First-principles data

| Crystal | Symmetry | Functional | Lowest zone-center optical phonon frequency (negative if imaginary) [cm-1] |
|---|---|---|---|
| AgMn2TlTe4 | I-42m | r2SCAN | 36.33 |